First-principles data

Formula & Space group & System & Functional & Remark & Formation energy from the elements [eV/atom] \\
\hline
Sc2CF2 & R-3m, No. 166 & 2D form, 1-layer slab & vdW-DF2 & doubtful: it includes the strain energy of another functional's geometry & -2.72 \\
Ag2CdSnTe3Se & Cm, No. 8 & - & r2SCAN meta-GGA & - & -0.30 \\
MgCuP & P63mc & - & HSE06 hybrid DFT & doubtful: it includes the strain energy of another functional's geometry & -0.48 \\
In7GaSe8 & Cm & - & MACE-MPA-0+D3(BJ) (machine-learned potential) & - & -0.51 \\
CaScZnGa & F-43m & - & DFT (PBEsol) & - & -0.38 \\
Li3TaNb2Co3Al3 & Imm2, No. 44 & - & r2SCAN meta-GGA & - & -0.32 \\
MnFe3Co4Ni8 & Pmm2, No. 25 & - & r2SCAN meta-GGA & doubtful: it includes the strain energy of another functional's geometry & -0.11 \\
Ba3FeNb2O9 & P-3m1, No. 164 & - & DFT (PBEsol) & - & -2.77 \\
HfAgZn & P4/nmm, No. 129 & - & MS0 & doubtful: it includes the strain energy of another functional's geometry & -0.12 \\
Ba6Se5 & C2/m & - & SOGGA11 & - & -1.78 \\
TiNiGa & P-62m & - & r2SCAN meta-GGA & - & -0.59 \\
Bi2AsSe & R-3m & - & DFT (PBEsol) & - & -0.11 \\
Ca2PdPtAu2Al4 & Amm2, No. 38 & - & r²SCAN-L & - & -0.76 \\
Cu6AuSn & P-6m2, No. 187 & - & PET-MAD-S 1.6 (machine-learned potential) & - & 0.02 \\
Ca2CdPAs & Cmc2_1, No. 36 & - & WC & doubtful: it includes the strain energy of another functional's geometry & -0.96 \\
Sc3Pd7 & C2/m, No. 12 & - & HSE06 hybrid DFT & doubtful: it includes the strain energy of another functional's geometry & -1.08 \\
Sc4RhPd3 & P4/mmm, No. 123 & - & HSE06 hybrid DFT & doubtful: it includes the strain energy of another functional's geometry & -1.09 \\
LaScO3 & R-3, No. 148 & - & LAK & - & -3.79 \\
Y5ScAs3Te3 & Cm & - & r2SCAN meta-GGA & - & -1.73 \\
Al3GaP3Sb & Amm2, No. 38 & - & DFT (PBEsol) & - & -0.38 \\
NbMoS2Se2 & C2/m & sheet, 1 layer & r²SCAN+D3(BJ) & - & -0.92 \\
TiFe2Rh & F-43m, No. 216 & - & PET-OMat-S (machine-learned potential) & - & -0.32 \\
IrCo3Ni & R3m, No. 160 & - & DFT (PBEsol) & - & 0.08 \\
Mn6GeGa & Amm2, No. 38 & - & MS-PBEl & doubtful: it includes the strain energy of another functional's geometry & -0.07 \\